Simulation summary

r²SCAN gives Co2NiGe2 (space group Pmma) a bulk modulus of 191 GPa.
r2SCAN+U gives ClCrCu6O8 (space group Fm-3m) (remark: the magnetic order is undecided) a net moment of 0.19 μB per atom.
G0W0@r2SCAN predicts that hafnium digermanide (space group Cmcm) has a lifetime of electrons at 2 eV by G0W0 of 15.1 fs, an inelastic mean free path of electrons at 2 eV by G0W0 of 7.9 nm, an inelastic mean free path of electrons at 5 eV by G0W0 of 1.4 nm, a lifetime of holes at 2 eV by G0W0 of 17.8 fs and an inelastic mean free path of holes at 2 eV by G0W0 of 11.0 nm.
r²SCAN gives the (100) surface of Ag2HgGeSe4 (space group I-4) a surface energy of 0.30 J/m².
r²SCAN predicts that CuMgNi (space group Cmcm) has a shear modulus of 45 GPa and a Young's modulus of 118 GPa.
r2SCAN, with independent particles gives AgAu7 (space group Fm-3m) a film's extinction coefficient k at 193 nm of 1.22, a film's refractive index n at 193 nm of 1.63 and a thickness for an optical density of 3 at 193 nm of 88 nm.
Boltzmann transport at a constant relaxation time (r2SCAN's bands fitted to HSE06's, with spin-orbit coupling) gives AgZnInSe3 (space group Cm) (temperature: 900, bands: hse06, doping: 19) a Seebeck coefficient with 10¹⁹ electrons per cm³ at 900 K from the bands alone of -181 μV/K, a conductivity mass with 10¹⁹ electrons per cm³ at 900 K of 0.15 mₑ, a complexity factor with 10¹⁹ electrons per cm³ at 900 K of 0.7, a peak power factor with electrons at 900 K for 10 fs of 6.3 μW/(cm K²), a peak power factor with electrons at 900 K for 10 fs along the best axis of 6.8 μW/(cm K²) and a ratio of the best axis's peak power factor with electrons at 900 K to the worst axis's at that doping of 1.2.
Boltzmann equation in r2SCAN+D4, with Bi's mass set to 121.8 gives BiS3Sc (space group P2_1/m) (temperature: 300, mass of: Bi, mass: 121.8) a mean lattice thermal conductivity at 300 K by the Boltzmann equation in r2SCAN, with one element's mass changed of 4.95 W/(m K), a lattice thermal conductivity in its best direction at 300 K by the Boltzmann equation in r2SCAN, with one element's mass changed of 7.29 W/(m K), a lattice thermal conductivity in its worst direction at 300 K by the Boltzmann equation in r2SCAN, with one element's mass changed of 1.36 W/(m K), a ratio of the best direction's lattice thermal conductivity to the worst's at 300 K by the Boltzmann equation in r2SCAN, with one element's mass changed of 5.35, a mean lattice thermal conductivity with one isotope of each element at 300 K by the Boltzmann equation in r2SCAN, with one element's mass changed of 4.96 W/(m K) and a mean width of the phonons, as a share of their frequency, at 300 K by the Boltzmann equation in r2SCAN, with one element's mass changed of 1.75 %.
r2SCAN+rVV10 gives Bi3Sc4Se (space group P4/mmm) a density of 7.29 g/cm³, an energy above competing phases of 50 meV/atom, a cohesive energy of 4.46 eV/atom and a states at Fermi level of 0.35 per eV per atom.
HSE predicts that CdHg2Se3 (space group Imm2) has a theoretical least direct gap of 0.33 eV, a theoretical band gap with spin-orbit coupling of 0.21 eV, a density of 7.09 g/cm³ and an energy above competing phases of 3 meV/atom.
Boltzmann equation in r2SCAN gives strontium digermanide (space group Pnma) a share of the lattice thermal conductivity that is tunnelling between modes in r2SCAN at 300 K of 11.73 %, a ratio of the best direction's lattice thermal conductivity to the worst's at 300 K by the Boltzmann equation in r2SCAN of 1.25, a lattice thermal conductivity in its worst direction at 300 K by the Boltzmann equation in r2SCAN of 0.99 W/(m K), a mean width of the phonons, as a share of their frequency, in r2SCAN at 300 K of 2.3 % and a mean lattice thermal conductivity at 300 K by the Boltzmann equation in r2SCAN of 1.12 W/(m K).
a fit to the RPA's screening (on r2SCAN's bands) gives MgCrO4 (space group Cmcm) an inverse range of the screening of 1.38 Å⁻¹.
r²SCAN gives ordered CdSiAs0.5P1.5 (space group C2) a bulk modulus of 79 GPa.
r²SCAN gives the (331) surface plane of cubic Laves phase Co2Y (space group Fd-3m) a surface energy of 1.52 J/m².
r²SCAN gives O5Sc2Sn (space group Cmc2_1) a net moment of 0.00 μB per atom.
r²SCAN predicts that the (0001) surface plane of As2Fe4Na (space group R-3m) has a work function of 1.77 eV.